{"compound": "Mg-substituted wurtzite ZnO (16.7% cation-site substitution)", "system": "film orientation (0001), 0% biaxial strain, Zn40Mg8O48 simulation cell, one quasi-random structure", "method": "r2SCAN+rVV10", "mean Z* of Zn normal to the c axis [e]": 2.05, "Z*33(Zn), mean, with axis 3 along c [e]": 2.10, "mean Z* of Mg normal to the c axis [e]": 1.91, "Z*33(Mg), mean, with axis 3 along c [e]": 1.97, "mean Z* of O normal to the c axis [e]": -2.02, "Z*33(O), mean, with axis 3 along c [e]": -2.08}
{"compound": "wurtzite ZnO with Be on 50% of the cation sites", "system": "stress-free, one quasi-random Zn24Be24O48 cell", "method": "r2SCAN+rVV10", "mean Z* of Zn normal to the c axis [e]": 1.98, "Z*33(Zn), mean, with axis 3 along c [e]": 2.08, "mean Z* of Be normal to the c axis [e]": 1.92, "Z*33(Be), mean, with axis 3 along c [e]": 1.94, "mean Z* of O normal to the c axis [e]": -1.95, "Z*33(O), mean, with axis 3 along c [e]": -2.01}
{"compound": "wurtzite-structure Zn0.67Mg0.33O with 12.5% cation-site occupancy by gallium and 6.25% charge-compensating metal-site vacancies", "system": "0 GPa, Zn23Mg16Ga6O48 quasirandom supercell, single configuration", "method": "r2SCAN+rVV10", "mean Z* of Zn normal to the c axis [e]": 2.00, "Z*33(Zn), mean, with axis 3 along c [e]": 2.03, "mean Z* of Mg normal to the c axis [e]": 1.90, "Z*33(Mg), mean, with axis 3 along c [e]": 1.99, "mean Z* of Ga normal to the c axis [e]": 2.70, "Z*33(Ga), mean, with axis 3 along c [e]": 2.79}
{"compound": "wurtzite-structure ZnO with 4.17% cation-site occupancy by gallium and 2.08% charge-compensating metal-site vacancies", "system": "0 GPa, Zn45Ga2O48 quasirandom supercell, single configuration", "method": "r2SCAN+rVV10", "mean Z* of Zn normal to the c axis [e]": 2.08, "Z*33(Zn), mean, with axis 3 along c [e]": 2.13, "mean Z* of Ga normal to the c axis [e]": 2.76, "Z*33(Ga), mean, with axis 3 along c [e]": 2.83, "mean Z* of O normal to the c axis [e]": -2.07, "Z*33(O), mean, with axis 3 along c [e]": -2.11}
{"compound": "Cd-substituted wurtzite ZnO (25% cation-site substitution)", "system": "0 GPa, Zn36Cd12O48 quasirandom supercell, single configuration", "method": "r2SCAN+rVV10", "mean Z* of Zn normal to the c axis [e]": 2.14, "Z*33(Zn), mean, with axis 3 along c [e]": 2.16, "mean Z* of Cd normal to the c axis [e]": 2.23, "Z*33(Cd), mean, with axis 3 along c [e]": 2.28, "mean Z* of O normal to the c axis [e]": -2.16, "Z*33(O), mean, with axis 3 along c [e]": -2.19}
{"compound": "Zn-doped tetragonal (P42/nmc) ZrO2 with Zn on 3.12% of cation sites and compensating vacancies on 1.56% of O sites", "system": "on a (001) polar-phase template at 0% epitaxial strain, in its own energetically favored orientation, one Zr31ZnO63 quasirandom configuration", "method": "r2SCAN+rVV10", "mean Z* of Zn [e]": 2.33, "mean Z* of Zr [e]": 5.40, "mean Z* of O [e]": -2.69}
{"compound": "Zn-substituted m-phase Hf0.5Zr0.5O2 (P21/c) with a Zn cation fraction of 3.12% and a compensating O-vacancy fraction of 1.56%", "system": "on a (001) polar-phase template at +2% epitaxial strain, in its own energetically favored orientation, one Zr16Hf15ZnO63 quasirandom configuration", "method": "r2SCAN+rVV10", "mean Z* of Zn [e]": 2.44, "mean Z* of Hf [e]": 5.16, "mean Z* of Zr [e]": 5.23, "mean Z* of O [e]": -2.60}